Task: estimate the rev-vdW-DF2 result for the reaction AlH(CH3)2I* + TiI3* → Ti(CH3)I3* + AlH(CH3)I* on Al-terminated Al3Ti(110) (remark: this method puts whole depositions too far uphill; a bond is so stretched that an adsorbate may be little more than its pieces).
Answer: ΔE_rxn (species adsorbed separately) -0.11 eV

Task: estimate the RPBE ΔSCF on r²SCAN+rVV10 geometries result for a surface Ru atom (bonded to 9 Ru, and to Ga of the adsorbate; level with the adsorbate-free surface's top heavy atom; one of 3 alike) beside reacted GaCl3 (split into ClGa (on Ru) and 2 × Cl (on Ru)) on bare Ru(0001) (coverage 0.99 per nm²) (remark: its lab check passed, but had no case like this; other products may be lower).
Answer: ruthenium 3d5/2 electron binding energy below the Fermi level after calibration against a single experimental peak 279.61 eV and Ru 3d5/2 CLS relative to the substrate component -0.38 eV

Q: What does ωB97M-V/SMD//B3LYP-D4 give for the aqueous cleavage of the Si-F bond of Si(OSiH3)2(OH)-F (a cluster model of fluorinated SiO2) by acid hydrolysis with H3O⁺ (3 further explicit waters, etchant at 1 mol/L, associative path) (remark: this method missed its lab check; probably too high, as the hydronium must stay beside the bond)?
A: The ΔE‡_elec(gas) contribution to ΔG‡ (25 °C) is 7.8 kJ/mol, the continuum solvation term of the activation Gibbs energy ΔG‡ at 25 °C is 29.8 kJ/mol, the ZPE part of the Gibbs barrier (25 °C) is -0.3 kJ/mol, the thermal correction to ΔH‡ at 25 °C (ZPE not included) is -1.8 kJ/mol and the entropy term (-TΔS) of the free energy barrier at 25 °C is 56.0 kJ/mol.

Q: What does PBE0-D3(BJ)//ωB97X-D3(BJ) give for the gas-phase ion-pair formation e⁻ + Si(O)H(OH) → SiO(OH)⁺ + H⁻ + e⁻ (remark: not checked against measurements)?
A: The thermochemical threshold Eth(0 K) is 12.26 eV.

Task: estimate the HISS result for regular O atom near the a-SiO2/a-InGaZnO4 interface (model 2) (6.6 Å into the amorphous InGaZnO4 from interface 1, total charge +1, reaction: O-H → H on another O, sought towards the channel's middle) (remark: one path at one site in one model; not checked against measurements).
Answer: ETS − EIS 0.30 eV, reverse reaction barrier 2.30 eV and EFS − EIS -1.99 eV

Q: What does HSE06 on r²SCAN+rVV10 geometries give for a free-standing (001) slab of polar orthorhombic (Pca21) Hf0.5Zr0.5O2 with 2 cation layers (polar axis c, Hf and Zr in alternate planes, 1×2 cell, with 1 × (O²⁻ added on the positive face and O²⁻ taken off on the negative face) per 53 Å² cell, faces named by its polarization as cut) (remark: not checked against measurements)?
A: The total energy of the corresponding bulk phase relative to the bulk m-phase (P21/c) is 67.1 meV per cation.

Task: estimate the rev-vdW-DF2 result for SiCl3CH3 on the Si-terminated (111) surface of NiSi2 (remark: this method missed its lab check).
Answer: adsorption energy (negative values indicate binding) -0.41 eV and E_f (vs. CH4(g), SiH4(g), HCl(g), H2(g)) -2.79 eV

Task: estimate the HSE06 on r²SCAN geometries result for an O atom (bonded to 4 In; 3.68 Å from the defect) at interstitial H (charge -1; as a hydroxyl; nearest metals Zn at 2.3 Å, Zn at 2.4 Å, Zn at 2.5 Å, In at 2.8 Å and Zn at 3.0 Å) in amorphous In-Zn-O with In:Zn = 1:2 (remark: such values missed their lab check; a learned potential made the glass; metals trap two of the electrons, and in HSE06 such forms are almost never as stable as charge +1).
Answer: C_Q(¹⁷O) 4.87 MHz

Task: estimate the HSE06 ΔSCF on r²SCAN geometries result for interstitial Ag in β-Si3N4 (P63/m) (charge -1, atom: N with 3 Si at 1.72 to 1.83 Å, 4.3 Å from the defect) (remark: such values missed their lab check).
Answer: N 1s core-level shift relative to the same site in the perfect crystal -0.84 eV and N 1s binding energy minus its site-averaged value in the defect-free lattice -1.14 eV

Task: estimate the DFT-HSE06 result for a Si atom occupying a Ga lattice site (Si_Ga) in zinc-blende gallium antimonide (charge +1).
Answer: Si self-force constant (same in all directions) 10.3 eV/Å²

Task: estimate the ωB97M-V//ωB97X-D3(BJ) result for the gas-phase dissociative ionization e⁻ + Mg(thd) → Mg⁺ + thd + 2 e⁻ (thd: 2,2,6,6-tetramethyl-3,5-heptanedionato) (remark: not checked against measurements).
Answer: thermochemical threshold Eth(0 K) 10.86 eV

Q: What does DFT (LDA) give for wurtzite AlN with Mg on 25% of the cation sites and Si on 25% of the cation sites (stress-free, one quasi-random Al24Mg12Si12N48 cell, uniform polarization reversal through the layered hexagonal structure) (remark: not checked against measurements)?
A: The energy barrier to polarisation reversal, ΔEb is 224.3 meV per formula unit, the energy of the switched state relative to the initial state, with the dopant sites unchanged is 16.6 meV per formula unit and the Ps = ΔP/2 along the c axis is 134.5 μC/cm².

Q: What does DFT-r2SCAN give for Yb-doped wurtzite AlN with Yb on 33.3% of cation sites (stress-free, one quasi-random Al32Yb16N48 cell) (remark: not checked against measurements)?
A: The a lattice parameter is 3.327 Å and the unit-cell dimension along the c axis is 5.136 Å.

Q: What does rev-vdW-DF2 on r²SCAN+rVV10 geometries give for one He atom in porous organosilicate glass (SiCOH) with two methyl groups to three Si (modelled as Si27C18O45H54) (at one cell's bottleneck, centred 3.19 Å from the nearest atom of the undisturbed glass, closest contact He to H 3.22 Å) (remark: not checked against measurements; the glass is a bond-switching model)?
A: The gas permeation barrier, taken as the maximum insertion energy along the easiest path through the glass with respect to the free gas is -0.02 eV and the activation energy for diffusion, from the most stable site to the top of the easiest path through the glass is 0.03 eV.

Task: estimate the DFT-PBEsol result for the bcc Mo Σ13(431)[-111] symmetric tilt GB with W solute (0.99 solute atoms per nm²) (remark: the same calculation in r2SCAN missed its lab check; the solute's site lies off the boundary plane).
Answer: most negative segregation energy among the sites, from the most stable site in bulk Mo (negative = attractive) 0.02 eV

Q: What does LDA on r²SCAN+rVV10 geometries give for a free-standing (100) film of 4 cation layers cut from rock salt (Fm-3m) GaN (bare) (remark: not checked against measurements)?
A: The surface energy per unit area (mean of both faces) is 1.25 J/m^2, the relative energy (bulk P63mc wurtzite taken as zero) is 1220.5 meV per cation, the energy of the crystal that it was cut from relative to the bulk wurtzite (P63mc) phase is 872.5 meV per cation and the absolute difference in E_vac between the top and bottom surfaces is 0.00 eV.

Q: What does DFT-PBEsol give for a rutile TiO2/ZrO2 (001) superlattice (1 and 3 cation planes in turn, stress-free, space group Cmmm, the ideal rutile cell's axes a ≤ b, single domain at 0 K and fixed strain) (remark: the same calculation in r2SCAN+rVV10 missed its lab check; undoped rutile TiO2 comes out much too soft)?
A: The mean zero-frequency dielectric permittivity ε(0) is 77.4, the out-of-plane εs is 91.2, the static dielectric constant ε0 in the a direction is 70.5, the static dielectric constant along b is 70.5 and the static dielectric constant along c is 91.2.

Task: estimate the DFT-r2SCAN result for interstitial H (H_i) in monoclinic hafnium oxide (P21/c, No. 14) (net spin 1 μB at charge 0 and 0 μB at charge -1) (remark: one charge is never the lowest (negative U); such barriers missed their lab check, and real ones can be far lower).
Answer: classical electron capture barrier at charge 0 from the configuration coordinate diagram 0.09 eV and non-radiative electron-capture barrier by Marcus theory, starting from charge state 0 0.12 eV

Q: What does r²SCAN+rVV10 give for adsorbed B2H6 on clean TiN(100) (coverage 0.86 per nm², intact)?
A: The closest bonding distance of adsorbate H to surface Ti is 2.25 Å and the largest-magnitude change in B-H bond length on adsorption (signed) is 0.014 Å.

Task: estimate the B2GP-PLYP-D3(BJ)//ωB97X-D3(BJ) result for the gas-phase dissociative electron attachment e⁻ + AlMe2(OPh) → AlMe(OPh)⁻ + CH3 (remark: not checked against measurements).
Answer: thermochemical threshold Eth(0 K) 2.10 eV

Task: estimate the r²SCAN ΔSCF on r²SCAN+rVV10 geometries result for an N atom (in C2H6N; bonded to 2 C, and to 2 La of the surface) of the adsorbed product of the step Hf(NMe2)4 → Hf(NMe2)3* + NMe2* on unfunctionalized (0001) face of hexagonal La2O3 (coverage 0.83 per nm²) (remark: its lab check passed, but had no case like this; the product may have lower forms; a little less sure, as it converged slowly).
Answer: N 1s XPS binding energy referred to the vacuum level of the surface before adsorption and calibrated to a single measured peak 401.89 eV

Task: estimate the PW6B95-D3(BJ)//ωB97X-D3(BJ) result for the homogeneous gas reaction IrH(CO)4 + SiH2 → Ir(SiH3)(CO)4 (bond insertion) (remark: the same calculation in ωB97M-V missed its lab check on transition metals' reaction enthalpies).
Answer: ΔHr(T = 298 K) -267.8 kJ/mol

Q: What does DD-PBE0 give for interstitial O in amorphous InGaZnO4 (at a site where it rests at charge 0 as a peroxide ion, with O bonded to Zn at 1.94 Å, In at 2.19 Å, and O bonded to In at 2.16 Å, In at 2.20 Å, In at 2.30 Å) (remark: a learned potential made the glass; not checked against measurements, and a related check on crystals missed; a single hole may be bound too weakly; one site in one model)?
A: The effective U of the defect is -0.56 eV.

Task: estimate the HSE06 on r²SCAN geometries result for an In atom (bonded to 6 O; 2.16 Å from the defect) at an O vacancy holding one H (charge +1; as H on metal; the missing O was bonded to 4 In; nearest metals In at 2.2 Å, In at 2.3 Å, In at 2.5 Å, In at 2.7 Å and Zn at 2.9 Å) in amorphous In-Zn-O with In:Zn = 5:1 (remark: such values missed their lab check, which had only other elements; a learned potential made the glass).
Answer: ¹¹⁵In quadrupolar coupling constant C_Q -331 MHz

Task: estimate the PBE0-D3(BJ)//ωB97X-D3(BJ) result for the gas-phase dissociative ionization e⁻ + GeMe(OMe)3 → GeMe(OMe)2 + OCH3⁺ (rearranged) + 2 e⁻ (remark: not checked against measurements).
Answer: thermochemical threshold Eth(0 K) 11.08 eV

Task: estimate the TASK result for an O vacancy with added N near the interface of amorphous Al2O3 on bixbyite In2O3(001) (0.0 Å into the bixbyite In2O3 from interface 1) (remark: one site in one model; the same calculation in HSE06 missed its lab check).
Answer: position of the 0/-1 defect level above the bixbyite In2O3 valence band maximum 1.14 eV

Task: estimate the ωB97M-V//ωB97X-D3(BJ) result for the gas-phase reaction Ru(C2H5)Cp(CO)2 + Si(NH2)4 → Ru(NH2)Cp(CO)2 + Si(NH2)3(CH2CH3) (second reactant: a molecular model of an amino group; surface modeled: silicon nitride) (remark: not checked against measurements).
Answer: ΔHr(T = 298 K) 102.9 kJ/mol, reaction Gibbs energy ΔrG at 100 °C and 1 bar 88.3 kJ/mol, reaction Gibbs energy ΔrG at 200 °C and 1 bar 84.9 kJ/mol, reaction Gibbs energy ΔrG at 300 °C and 1 bar 81.6 kJ/mol and reaction Gibbs energy ΔrG at 400 °C and 1 bar 78.3 kJ/mol

Task: estimate the PBEsol ΔSCF on r²SCAN+rVV10 geometries result for a C atom (in C7H5CoO2; bonded to O and Co) of reacted CoCp(CO)2 (inserted into a surface Si-O bond) on dehydrated amorphous SiO2 with strained, exposed Si sites and 1.4 free OH/nm² (coverage 0.69 per nm²) (remark: its lab check passed, but had no case like this; one small patch, and a learned potential made the glass; the surface is metastable, as it has a lower form; other products may be lower; less sure, as electrons probably drifted into a level that the hole pulls down).
Answer: C 1s XPS binding energy referred to the vacuum level of the surface before adsorption and calibrated to a single measured peak 293.26 eV

Q: What does ωB97M-V/SMD//B3LYP-D4 with no outer waters give for the aqueous conversion of [Hg(C3H4N2)(OH)(H2O)]⁺ (T-shaped, singlet, ligand bound by 1 ring N, protonated at ring N) to [Hg(C3H4N2)(OH)]⁺ (linear, singlet, ligand bound by 1 ring N, protonated at ring N) (balanced by liquid water; ligand, in any protonation state: pyrazole) (remark: not checked against measurements)?
A: The ΔG° at 25 °C is -3.5 kJ/mol.

Q: What does HSE06 on r²SCAN geometries give for an O atom (neighbours Zn at 1.96 Å (which has 4 O), Zn at 2.01 Å (4 O), In at 2.10 Å (5 O), In at 2.23 Å (5 O); 2.5 Å from the defect) at interstitial H (charge 0; as H on metal; nearest metals Zn at 1.8 Å, Zn at 2.0 Å, In at 2.4 Å, Zn at 2.6 Å and In at 3.0 Å) in amorphous In-Ga-Zn-O (In:Ga:Zn = 1:1:4) (remark: a learned potential made the glass; the structure isn't a minimum in HSE06; this form is never the stable one in HSE06)?
A: The ¹⁷O Fermi contact term is -22.9 MHz, the smallest-magnitude principal value of the ¹⁷O hyperfine tensor is -10.9 MHz, the ¹⁷O hyperfine coupling Ayy (intermediate-magnitude principal value) is -11.4 MHz and the largest-magnitude principal value of the ¹⁷O hyperfine tensor is -46.3 MHz.

Task: estimate the DD-PBE0 on HSE06 geometries result for the H–N complex (H_i–N_O) in α-alumina (R-3c, No. 167) (charge -1, spin 1/2, about C1 symmetry, nucleus: H with 2 Al at 1.93 to 1.96 Å and 6 O at 2.02 to 2.04 Å, part of the defect and with the most spin) (remark: this charge is never the stable one).
Answer: ¹H isotropic hyperfine coupling constant 1438 MHz, ¹H anisotropic hyperfine constant b (A∥ = a + 2b) 8.25 MHz and atomic spin population (Voronoi partitioning) 0.670 electrons

Task: estimate the rev-vdW-DF2 result for the elementary step CH2C(CH2)OH* + * → CH2C(CH)OH* + H* on Ni(111) (remark: not checked against measurements).
Answer: ΔE_rxn (species adsorbed separately) -0.10 eV